Simulation summary

Crystal  System  Method  Remark  Isotropic ¹⁷O hyperfine coupling [MHz]  Principal ¹⁷O hyperfine value (smallest in size) [MHz]  Principal ¹⁷O hyperfine value (middle in size) [MHz]  Principal ¹⁷O hyperfine value (largest in size) [MHz]
amorphous InGaZnO4 of low density (4.75 g/cm³)  O atom (neighbours Zn at 1.93 Å (which has 4 O), In at 2.02 Å (4 O), In at 2.19 Å (5 O); 3.36 Å from the defect) at an O vacancy (charge +1; the missing O was bonded to 2 In and 1 Ga; nearest metals Ga at 1.8 Å, In at 2.1 Å, Zn at 3.3 Å, In at 3.5 Å and In at 3.7 Å)  HSE06 on r²SCAN geometries  not checked against measurements; a learned potential made the glass; this form is never the stable one in HSE06  -26.4  -13.9  -14.2  -51.1